Crystal  Space group  Case  Functional  Density of states within about 0.4 eV of the Fermi level [states/eV per atom]  Energy relative to the unstrained cell [meV/atom]  Mean in-plane stress, positive in tension [GPa]
R-phase NiTi  P-3  biaxially strained by -1% in the (0001) plane  r²SCAN  1.051  1.345  -1.702